| Compound | System | Functional | Remark | Result |
|---|---|---|---|---|
| wurtzite BeO, 180° domain wall, (21-30) wall plane | an IDB* with a kink every 2½ cells, whose step moves those kinks, at +4% biaxial strain across the polar axis | r2SCAN+rVV10 | - | mean bond length of Be (inside a domain) 1.679 Å; mean bond length of Be (at the wall) 1.674 Å; mean bond length of Be (at the moving wall's transition state) 1.680 Å |
| TiO2:Be (rutile, 1 Be_Ti + 1 V_O in 8 f.u.) | lowest arrangement found, stress-free, space group P1 | r2SCAN+rVV10 | not checked against measurements | mean bond length of Be 1.558 Å; shortest bond of Be 1.531 Å; effective coordination number of Be 3; largest displacement of Be from its ideal site 0.92 Å; mean bond length of Ti 1.923 Å; shortest bond of Ti 1.742 Å |